Computed values

Formula & Symmetry & System & Functional & E$_{vac}$ − E$_F$ [eV] \\
\hline
Y$_2$GaP & Cmcm, No. 63 & (101) surface plane & r2SCAN meta-GGA & 3.5 \\
Sr2Pd3In & R-3m & (01-12) surface & r2SCAN meta-GGA & 3.0 \\
NaIrIn$_5$ & P4/mmm, No. 123 & (101) surface plane & r2SCAN meta-GGA & 3.4 \\
Zr$_6$ON$_2$ & Pnnm, No. 58 & (010) surface plane & r2SCAN meta-GGA & 3.3 \\
CaRhP & P213 & (201) surface & r2SCAN meta-GGA & 3.9 \\
Nb$_3$Mo & Fm$\bar{3}$m, No. 225 & (331) surface plane & r2SCAN meta-GGA & 4.1 \\
hexagonal Pd$_2$Ge & - & (30$\bar{3}$2) surface plane & r2SCAN meta-GGA & 4.7 \\
Na$_3$HgBi & P2$_1$/m, No. 11 & (100) surface plane & r2SCAN+rVV10 & 2.8 \\
Ti$_2$ZnN & Cmcm, No. 63 & (001) surface plane & r2SCAN meta-GGA & 3.9 \\
CdIn$_2$Pb$_3$ & Cmmm, No. 65 & (100) surface plane & r2SCAN meta-GGA & 4.1 \\
Mg$_6$Pt & Cmcm, No. 63 & (110) surface plane & r2SCAN meta-GGA & 3.6 \\
Lu$_3$Fe$_7$Co$_2$ & R$\bar{3}$m, No. 166 & (01$\bar{1}$2) surface plane & r2SCAN meta-GGA & 3.8 \\
ScPt$_2$In$_2$ & P$\bar{3}$m1, No. 164 & (01$\bar{1}$1) surface plane & r2SCAN+rVV10 & 4.2 \\
CrB-type MoB & - & (010) surface plane & r2SCAN+rVV10 & 4.7 \\
Sc5Co2 & C2/c & (30-1) surface, no spin & r2SCAN meta-GGA & 3.1 \\
Nb$_5$Ge$_3$B & P6$_3$/mcm, No. 193 & (11$\bar{2}$2) surface plane & r2SCAN meta-GGA & 4.3 \\
Nd$_2$IrAg & P2$_1$/m, No. 11 & (10$\bar{1}$) surface plane & DFT (PBEsol) & 3.3 \\
PtAg$_3$ & Pm$\bar{3}$m, No. 221 & (110) surface plane & r2SCAN meta-GGA & 4.6 \\
Ge$_3$Te$_4$ & R$\bar{3}$m, No. 166 & (01$\bar{1}$5) surface plane & r2SCAN meta-GGA & 4.6 \\
TiRhSi & Pnma & (013) surface & r2SCAN meta-GGA & 4.4 \\
Nb$_6$FeAl & Pm$\bar{3}$, No. 200 & (110) surface plane & r2SCAN meta-GGA & 3.5 \\
SrIr$_2$GaSi & P4/nmm, No. 129 & (201) surface plane & r2SCAN meta-GGA & 3.3 \\
NiPt$_3$Si$_4$ & P2$_1$/m, No. 11 & (210) surface plane, no spin & r2SCAN meta-GGA & 5.2 \\
V$_2$GaN MAX phase & - & (10$\bar{1}$3) surface plane & r2SCAN meta-GGA & 4.2 \\